Computed values

compound  space group  functional  remark  piezoelectric charge constant (d31) [pC/N]  piezoelectric charge constant (d32) [pC/N]  piezoelectric charge constant (d33) [pC/N]  piezoelectric charge constant (d35) [pC/N]
CaLaMgNbO6  Cm  DFT-r2SCAN  signs depend on the cell's orientation  -1.3  -0.3  0.0  -2.6